[r2SCAN+U] Li3Fe2V3O8 in P-1: V/N = 9.4 Å^3/atom
[HSE06 hybrid DFT] GdAlWO6 in #33: V/N = 11.2 Å^3/atom